[PBE+D3(BJ)] BiSb₃Te₆ (No. 6), 2D form, 1 layer: electron affinity χ = 4.20 eV
[HSE06+D3(BJ)] rock-salt LiCl (Fm-3m): computed E_g^dir = 7.997 eV [measured: band gap 9.5 eV (rock-salt, approximate)]
[DFT-PBE] CuAu-type InGaAs₂, neutral indium vacancy (V_In), 32-atom cell, from the pure elements (remark: doubtful: it includes the strain energy of another functional's geometry): E_f = 2.47 eV
[DFT-PBEsol] NbTi₃O₈ (No. 12): computed electronic band gap = 0.00 eV
[DFT-PBE] InAlS₃ (No. 148), substitutional chlorine impurity at the sulfur site (Cl_S), 1 in 18: a-axis length = 6.370 angstrom, c-axis length = 17.53 angstrom, average distance from the impurity site to the 4 nearest atoms = 2.768 angstrom, lattice volume change on a per-atom basis = 2.134 %
[DFT (LDA)] WMo3Se6Te2 (P3m1), neutral W-on-Se antisite (site 2 of 6), 36-atom cell (remark: doubtful: the moment doesn't fit the electron count, so bands are partly filled on this k-mesh): total spin moment per cell = 1.111 μ_B, highest spin magnetic moment among all atomic sites = 0.367 μ_B
[DFT-PBEsol] La2MnGa6 (Fm-3m): D(E) averaged from about 0.2 eV below to about 0.2 eV above E_F = 0.337 states/eV per atom, spin polarisation in the vicinity of the Fermi level = 5.36 %, G_Hill = 47.79 GPa, Young's modulus (Voigt–Reuss–Hill average) = 120.4 GPa, elastic stiffness c11 = 179.4 GPa, elastic stiffness c12 = 35.39 GPa
[r²SCAN+rVV10] VSn₂S₃Se₃ (No. 8), 2D form, 1 layer: net magnetic moment μ = 0.11 Bohr magnetons per atom